Computed values

Compound  Symmetry  Case  Functional  Calculated band gap [eV]  expt.
rhombohedral BaVF6 (barium vanadium fluoride)  R-3m  (11-20) facet, 11.1 Å film  GGA-PBEsol  0.00  -
monoclinic Ba2SiS5  Cm  -  HSE  2.53  -
orthorhombic UPO4Cl(001) slab  Cmcm  7.0 Å film  PBEsol+U  2.97  -
tetragonal HfZr4C5 (hafnium zirconium carbide)  I4/mmm  -  HSE  0.00  -
tetragonal Mg-V-Ir compound MgV2Ir3(101) slab  P4/mmm  8.2 Å film  r²SCAN  0.00  -
monoclinic Co-Pt-Ni compound Co2PtNi8(100) slab  C2/m  12.3 Å film  HISS  0.00  -
Mn2NiAl3  P4/mmm  (101) surface, 8.0 Å film  HISS  0.00  -
FeSi2  P4/mmm  (110) surface, 5.7 Å film  HSE  0.00  bulk FeSi2 (β, Cmce): band gap = 0.85 eV (direct)